{"compound": "Y2O3", "space_group": "P21/m", "method": "DFT-PBEsol", "shortest distance from Y to another atom [Å]": 2.178}